Simulation summary

| Formula | Space group | System | measured | Method | Result |
|---|---|---|---|---|---|
| GeSi$_3$Ti$_4$ | P2/m | +0.8% [001] uniaxial strain | - | PBE | DOS within ~0.2 eV of E$_F$ 0.513 states/eV per atom |
| orthorhombic PtSi | Pnma | +3% uniaxial strain along [100] | - | RPBE | DOS within ~0.2 eV of E$_F$ 0.263 states/eV per atom |
| Cu6SnSb | Pmm2 | +3% uniaxial strain along [001] | - | PBE+D3 | DOS within ~0.2 eV of E$_F$ 0.216 states/eV per atom; longitudinal stress in uniaxial tension (+) or compression (−) 2.510 GPa |
| face-centered cubic Ag | - | - | shear modulus 30.3 GPa (fcc), Young's modulus 75.8 GPa (fcc), C11 124 GPa (A1, single crystal, 298 K, adiabatic), C12 93 GPa (cubic, single crystal, 298 K, adiabatic) | PBEsol | DOS within ~0.2 eV of E$_F$ 0.263 states/eV per atom; Fermi-surface average of v$_F$ 14.18 10⁵ m/s; Voigt–Reuss–Hill shear modulus 34.86 GPa; Hill-averaged Young's modulus 95.30 GPa; C$_{11}$ 144.1 GPa; C$_{12}$ 107.1 GPa |